When a C atom (bonded to 3 H and N; one of 3 alike) of intact adsorbed NMe3 on dehydrated amorphous SiO₂ surface exposing strained silicon atoms and bearing 1.4 free OH groups per square nanometer (adsorbed at a surface density of 0.69 × 10¹⁴ per cm²) is calculated with HSE06 ΔSCF on r2SCAN+rVV10 geometries (remark: its lab check passed, but had no case like this; one small patch, and a learned potential made the glass; the surface is metastable, as it has a lower form), the C 1s XPS binding energy referred to the vacuum level of the surface before adsorption and calibrated to a single measured peak is 292.42 eV.